First-principles data

diffusion of the Al vacancy along the metastable form of the coincidence interface of Al-terminated θ-CuAl2(001) with Ta-terminated WC-type TaN(0001), 3:15 lattice match, 15° rotation, strains of 0.1% and -3.7% in TaN by RPBE (remark: the same calculation in r2SCAN missed its lab check; an idealized interface; may depend on the cell's width; the clean interface may be only metastable) -> E<sub>seg</sub> relative to the same defect in bulk CuAl<sub>2</sub> (negative = bound) -0.97 eV
diffusion of the interstitial C along the (211) twin boundary in θ-CuAl2 by r2SCAN (remark: not checked against measurements) -> E<sub>seg</sub> relative to the same defect in bulk CuAl<sub>2</sub> (negative = bound) -0.20 eV
diffusion of the Cu self-interstitial along the coincidence interface of Al-terminated θ-CuAl2(001) with TiN(001), 1:4 lattice match, 0° rotation, strains of 0.3% and 0.3% in TiN by PBEsol (remark: the same calculation in r2SCAN missed its lab check; an idealized interface) -> E<sub>seg</sub> relative to the same defect in bulk CuAl<sub>2</sub> (negative = bound) -1.46 eV